Simulation summary

| Crystal | Space group | Case | Method | Remark | Result |
|---|---|---|---|---|---|
| TiBi2AlO6 | R-3 | +2.4% biaxial strain in the (0001) plane, other dimensions held | r2SCAN | - | DOS near EF (about ±0.2 eV) 0.273 states/eV per atom |
| AgAl | P-6m2 | - | PBEsol | - | DOS near EF (about ±0.2 eV) 0.240 states/eV per atom; average Fermi velocity 9.953 10⁵ m/s; direction-averaged ωp 6.778 eV; ħω_p,ab 6.728 eV; unscreened plasma frequency along c 6.878 eV; product of resistivity and electron mean free path, averaged over directions 12.46 10⁻¹⁶ Ω m² |
| Re2N3F3 | C2 | - | rev-vdW-DF2 | doubtful | DOS near EF (about ±0.2 eV) 0.131 states/eV per atom |
| rock-salt HfN | - | - | WC | - | DOS near EF (about ±0.2 eV) 0.312 states/eV per atom; average Fermi velocity 10.75 10⁵ m/s |